Simulation summary

- gaseous AsHF, name: fluorohydridoarsenic: binary-encounter-Bethe (BEB) theory on G0W0 levels//ωB97X-D3(BJ) (remark: this method missed its lab check) maximum total electron ionization cross section σ_max 5.21 Å²
- gaseous AlMe(SMe), name: (methanethiolato)(methyl)aluminium: binary-encounter-Bethe (BEB) theory on G0W0 levels//ωB97X-D3(BJ) (remark: this method missed its lab check) maximum total electron ionization cross section σ_max 14.4 Å²
- gaseous BMe2(CH2SiMe3), name: dimethyl(trimethylsilylmethyl)borane: binary-encounter-Bethe (BEB) theory on G0W0 levels//ωB97X-D3(BJ) (remark: this method missed its lab check) maximum total electron ionization cross section σ_max 24.8 Å²
- gaseous Hf(OMe)4(thf), name: tetramethoxo(tetrahydrofuran)hafnium: binary-encounter-Bethe (BEB) theory on Hartree-Fock orbitals with an ωB97M-V threshold (remark: not checked against measurements) maximum total electron ionization cross section σ_max 32.5 Å², peak position of the electron-impact ionization cross section 84 eV
- gaseous ZnEt(vinyl), name: ethyl(vinyl)zinc: binary-encounter-Bethe (BEB) theory on Hartree-Fock orbitals with an ωB97M-V threshold (remark: this method missed its lab check) maximum total electron ionization cross section σ_max 13.4 Å²
- gaseous B(CO), name: carbonylboron: binary-encounter-Bethe (BEB) theory on Hartree-Fock orbitals with an ωB97M-V threshold (remark: this method missed its lab check) maximum total electron ionization cross section σ_max 4.58 Å²
- gaseous Si(allyl)Me3, name: (allyl)trimethylsilane: binary-encounter-Bethe (BEB) theory on G0W0 levels//ωB97X-D3(BJ) (remark: this method missed its lab check) maximum total electron ionization cross section σ_max 21.4 Å²
- gaseous MoCl2Br, name: bromodichloromolybdenum: binary-encounter-Bethe (BEB) theory on G0W0 levels//ωB97X-D3(BJ) (remark: not checked against measurements) maximum total electron ionization cross section σ_max 16.1 Å², peak position of the electron-impact ionization cross section 66 eV
- gaseous Ru(allyl)Cl(CO)2, name: (allyl)dicarbonylchlororuthenium: binary-encounter-Bethe (BEB) theory on G0W0 levels//ωB97X-D3(BJ) (remark: not checked against measurements) maximum total electron ionization cross section σ_max 23.5 Å², peak position of the electron-impact ionization cross section 77 eV
- gaseous SnH3(OH), name: trihydrido(hydroxo)tin: binary-encounter-Bethe (BEB) theory on Hartree-Fock orbitals with an ωB97M-V threshold (remark: this method missed its lab check) maximum total electron ionization cross section σ_max 6.61 Å²
- gaseous TiCl3(dmp), name: trichloro(3-dimethylaminopropyl)titanium: binary-encounter-Bethe (BEB) theory on G0W0 levels//ωB97X-D3(BJ) (remark: not checked against measurements) maximum total electron ionization cross section σ_max 30.8 Å², peak position of the electron-impact ionization cross section 72 eV
- gaseous RhCp(CO)(PH3), name: carbonyl(cyclopentadienyl)(phosphine)rhodium: binary-encounter-Bethe (BEB) theory on G0W0 levels//ωB97X-D3(BJ) (remark: not checked against measurements) maximum total electron ionization cross section σ_max 27.5 Å², peak position of the electron-impact ionization cross section 72 eV
- gaseous SiCl2I, name: dichloroiodosilyl radical: binary-encounter-Bethe (BEB) theory on Hartree-Fock orbitals with an ωB97M-V threshold (remark: this method missed its lab check) maximum total electron ionization cross section σ_max 13.9 Å²
- gaseous Zr(MeCp)Me(OMe), name: methoxo(methyl)(methylcyclopentadienyl)zirconium: binary-encounter-Bethe (BEB) theory on G0W0 levels//ωB97X-D3(BJ) (remark: not checked against measurements) maximum total electron ionization cross section σ_max 29.3 Å², peak position of the electron-impact ionization cross section 70 eV
- gaseous MgH(NiPr2), name: (diisopropylamido)hydridomagnesium: binary-encounter-Bethe (BEB) theory on G0W0 levels//ωB97X-D3(BJ) (remark: this method missed its lab check) maximum total electron ionization cross section σ_max 23.8 Å²
- gaseous Ru(vtms)(CO)4, name: tetracarbonyl(vinyltrimethylsilane)ruthenium: binary-encounter-Bethe (BEB) theory on Hartree-Fock orbitals with an ωB97M-V threshold (remark: not checked against measurements) maximum total electron ionization cross section σ_max 30.9 Å², peak position of the electron-impact ionization cross section 82 eV
- gaseous GaMe(OEt), name: ethoxo(methyl)gallium: binary-encounter-Bethe (BEB) theory on G0W0 levels//ωB97X-D3(BJ) (remark: this method missed its lab check) maximum total electron ionization cross section σ_max 14.4 Å²
- gaseous PF2Br, name: bromodifluorophosphine: binary-encounter-Bethe (BEB) theory on Hartree-Fock orbitals with an ωB97M-V threshold (remark: this method missed its lab check) maximum total electron ionization cross section σ_max 8.02 Å²
- gaseous Sb(OEt)2, name: diethoxoantimony: binary-encounter-Bethe (BEB) theory on Hartree-Fock orbitals with an ωB97M-V threshold (remark: this method missed its lab check) maximum total electron ionization cross section σ_max 17.5 Å²
- gaseous AlH(NiPr2), name: (diisopropylamido)hydridoaluminium: binary-encounter-Bethe (BEB) theory on Hartree-Fock orbitals with an ωB97M-V threshold (remark: this method missed its lab check) maximum total electron ionization cross section σ_max 21.5 Å²
- gaseous PO2Br, name: bromodioxophosphorus: binary-encounter-Bethe (BEB) theory on Hartree-Fock orbitals with an ωB97M-V threshold (remark: this method missed its lab check) maximum total electron ionization cross section σ_max 8.05 Å²
- gaseous BH(NEt2), name: (diethylamido)hydridoboron: binary-encounter-Bethe (BEB) theory on Hartree-Fock orbitals with an ωB97M-V threshold (remark: this method missed its lab check) maximum total electron ionization cross section σ_max 14.9 Å²
- gaseous Ge(OMe)4, name: tetramethoxygermane: binary-encounter-Bethe (BEB) theory on Hartree-Fock orbitals with an ωB97M-V threshold (remark: this method missed its lab check) maximum total electron ionization cross section σ_max 19.7 Å²
- gaseous TeHCl, name: chlorohydridotellurium: binary-encounter-Bethe (BEB) theory on Hartree-Fock orbitals with an ωB97M-V threshold (remark: this method missed its lab check) maximum total electron ionization cross section σ_max 8.67 Å²
- gaseous Sc(SMe)3, name: tris(methanethiolato)scandium: binary-encounter-Bethe (BEB) theory on Hartree-Fock orbitals with an ωB97M-V threshold (remark: not checked against measurements) maximum total electron ionization cross section σ_max 23.8 Å², peak position of the electron-impact ionization cross section 64 eV
- gaseous GaF3(SMe2), name: (dimethyl sulfide)trifluorogallium: binary-encounter-Bethe (BEB) theory on G0W0 levels//ωB97X-D3(BJ) (remark: this method missed its lab check) maximum total electron ionization cross section σ_max 15.2 Å²
- gaseous SnH2(NCMe), name: (acetonitrile)dihydridotin: binary-encounter-Bethe (BEB) theory on G0W0 levels//ωB97X-D3(BJ) (remark: this method missed its lab check) maximum total electron ionization cross section σ_max 12.5 Å²
- gaseous WCl5(NHtBu), name: (tert-butylamido)pentachlorotungsten: binary-encounter-Bethe (BEB) theory on G0W0 levels//ωB97X-D3(BJ) (remark: not checked against measurements) maximum total electron ionization cross section σ_max 36.3 Å², peak position of the electron-impact ionization cross section 70 eV
- gaseous InHCl2, name: dichlorohydridoindium: binary-encounter-Bethe (BEB) theory on Hartree-Fock orbitals with an ωB97M-V threshold (remark: this method missed its lab check) maximum total electron ionization cross section σ_max 10.2 Å²
- gaseous Sb(SiH3)3, name: tris(silyl)antimony: binary-encounter-Bethe (BEB) theory on Hartree-Fock orbitals with an ωB97M-V threshold (remark: this method missed its lab check) maximum total electron ionization cross section σ_max 18.1 Å²
- gaseous Ti(NH2)2, name: diamidotitanium: binary-encounter-Bethe (BEB) theory on G0W0 levels//ωB97X-D3(BJ) (remark: not checked against measurements) maximum total electron ionization cross section σ_max 10.9 Å², peak position of the electron-impact ionization cross section 72 eV
- gaseous i-C3F7CN, name: heptafluoroisobutyronitrile: binary-encounter-Bethe (BEB) theory on G0W0 levels//ωB97X-D3(BJ) (remark: this method missed its lab check) maximum total electron ionization cross section σ_max 14.8 Å²